DFT results

| Crystal | Space group | Method | Result |
|---|---|---|---|
| Ag3 O6 Sb1 Zn2 | R-3c | r2SCAN | density 7.12 g/cm³; energy above competing phases -55 meV/atom; cohesive energy 3.72 eV/atom |
| Al1 Cu1 S4 Zn2 | I-42m | r2SCAN | density 3.83 g/cm³; energy above competing phases 1 meV/atom; cohesive energy 3.76 eV/atom |
| Al1 Cu2 In1 S1 Se3 | P1 | r2SCAN | density 5.04 g/cm³; energy above competing phases 25 meV/atom; cohesive energy 3.73 eV/atom |
| Mg2TaN3 | Cmc21 | r²SCAN+rVV10 | density 5.75 g/cm³; energy above competing phases 81 meV/atom; cohesive energy 5.69 eV/atom |
| Bi3 La2 Sn1 Zn1 | P-4m2 | PBEsol | density 8.91 g/cm³; energy above competing phases 57 meV/atom; states at Fermi level 0.44 per eV per atom |
| Au1 In1 Se2 | I-42m | r²SCAN+rVV10 | density 7.02 g/cm³; energy above competing phases 11 meV/atom; cohesive energy 3.37 eV/atom |
| Cs2 O3 Te1 | P321 | r²SCAN+rVV10 | density 4.76 g/cm³; energy above competing phases -113 meV/atom; cohesive energy 3.77 eV/atom |
| ordered Mg0.5Cd0.5Se | P-4m2 | r2SCAN | density 4.44 g/cm³; energy above competing phases 5 meV/atom; cohesive energy 3.07 eV/atom |